Computed values

compound  symmetry  method  result
GaLa4Se3  #221  r2SCAN+rVV10  average QTAIM charge of La 1.51 e; average QTAIM charge of Ga -1.59 e; average QTAIM charge of Se -1.48 e
CuSrSb  #194  r2SCAN+rVV10  average QTAIM charge of Sr 1.42 e; average QTAIM charge of Cu -0.27 e; average QTAIM charge of Sb -1.15 e
AcP3N6  Ibam  r2SCAN meta-GGA  average QTAIM charge of Ac 2.33 e; average QTAIM charge of P 3.44 e; average QTAIM charge of N -2.11 e
jarosite-type NaV3S2O14H6  -  r2SCAN+U  average QTAIM charge of Na 0.93 e; average QTAIM charge of V 2.03 e; average QTAIM charge of H 0.62 e; average QTAIM charge of S 4.10 e; average QTAIM charge of O -1.35 e
TiFe2O5  #1  r2SCAN+U  average QTAIM charge of Fe 1.93 e; average QTAIM charge of Ti 2.38 e; average QTAIM charge of O -1.25 e
Ga3LaCaS7  #4  r2SCAN meta-GGA  average QTAIM charge of Ca 1.59 e; average QTAIM charge of La 2.01 e; average QTAIM charge of Ga 1.33 e; average QTAIM charge of S -1.09 e
Ga5YLa4  #123  r2SCAN meta-GGA  average QTAIM charge of La 1.19 e; average QTAIM charge of Y 1.48 e; average QTAIM charge of Ga -1.25 e
Rb4RuH6  R-3c  r2SCAN meta-GGA  average QTAIM charge of Rb 0.77 e; average QTAIM charge of Ru 0.21 e; average QTAIM charge of H -0.55 e
ordered SnTe0.25Se0.75  #6  r2SCAN+rVV10  average QTAIM charge of Sn 0.85 e; average QTAIM charge of Te -0.70 e; average QTAIM charge of Se -0.90 e
Al2PtY  #62  r2SCAN meta-GGA  average QTAIM charge of Y 1.65 e; average QTAIM charge of Pt -4.03 e; average QTAIM charge of Al 1.19 e
CrHfP  #62  r2SCAN meta-GGA  average QTAIM charge of Hf 1.44 e; average QTAIM charge of Cr 0.41 e; average QTAIM charge of P -1.85 e
GaCuSc  #189  r2SCAN meta-GGA  average QTAIM charge of Sc 1.55 e; average QTAIM charge of Cu -1.06 e; average QTAIM charge of Ga -0.48 e
GaTi8Ge2  #12  r2SCAN meta-GGA  average QTAIM charge of Ti 0.66 e; average QTAIM charge of Ga -1.58 e; average QTAIM charge of Ge -1.87 e
C4H10Bi  #14  r2SCAN+rVV10  average QTAIM charge of C -0.15 e; average QTAIM charge of Bi 0.58 e; average QTAIM charge of H 0.00 e
PaCr2Na3Se6  #12  r2SCAN meta-GGA  average QTAIM charge of Na 0.85 e; average QTAIM charge of Cr 1.18 e; average QTAIM charge of Pa 2.14 e; average QTAIM charge of Se -1.18 e
ordered Hf0.5Ti0.5Ga  #109  r2SCAN meta-GGA  average QTAIM charge of Hf 1.37 e; average QTAIM charge of Ti 1.24 e; average QTAIM charge of Ga -1.31 e